{"formula": "CsLaO2", "sg": "R3m", "xc": "r2SCAN", "volume [Å³ per atom]": 21}
{"formula": "monoclinic InGeHSe4", "sg": "P2", "xc": "r²SCAN+rVV10", "volume [Å³ per atom]": 25}